Calculated properties

LAK predicts that W4Ag [Fmmm] has a density of states within about 0.2 eV of the Fermi energy of 0.510 states/eV per atom. LDA+SOC predicts that alpha-elemental iron has a density of states within about 0.2 eV of the Fermi energy of 0.997 states/eV per atom, a mean Fermi velocity ⟨v_F⟩ of 3.750 10⁵ m/s and a maximum site-projected spin moment of 2.196 Bohr magnetons. Experimentally, it has an ordered moment of 2.175 μB (α, for Fe, 300 K, spin moment). GGA-PBE predicts that face-centered cubic gold (uniaxial [001] strain of +1.6%, laterally clamped) has a density of states within about 0.2 eV of the Fermi energy of 0.296 states/eV per atom, a mean Fermi velocity ⟨v_F⟩ of 13.23 10⁵ m/s, an energy relative to the unstrained structure of 2.096 meV/atom and a uniaxial stress (tension positive) of 2.327 GPa. rev-vdW-DF2 gives Cd₃SnSe₃Te [Pm] (lattice fixed to that of SnGe₃Se₃Te) a density of states within about 0.2 eV of the Fermi energy of 0.171 states/eV per atom. GGA-PBEsol predicts that intermetallic TiVCu₃In₃ [P4mm] has a density of states within about 0.2 eV of the Fermi energy of 0.725 states/eV per atom. LDA (VWN) predicts that AuAlN₂ (gold aluminum nitride) [R3m] has a density of states within about 0.2 eV of the Fermi energy of 0.606 states/eV per atom and a mean Fermi velocity ⟨v_F⟩ of 2.823 10⁵ m/s. PBE+SOC predicts that intermetallic RuNi [R-3m] (+1.5% equibiaxial strain in (0001)) has a density of states within about 0.2 eV of the Fermi energy of 1.442 states/eV per atom and a mean Fermi velocity ⟨v_F⟩ of 3.439 10⁵ m/s. DFT-LDA predicts that PbTaO₃ (lead tantalum oxide) [Pm-3m] has a density of states within about 0.2 eV of the Fermi energy of 0.404 states/eV per atom.